First-principles data

## BaCu3O4 (space group Cmmm)
Boltzmann equation in r2SCAN+U results
κ_C/(κ_P + κ_C) at T = 300 K (r2SCAN+U phonon BTE): 6.48 %
mean phonon Γ/ω at 300 K (r2SCAN+U BTE): 2.63 %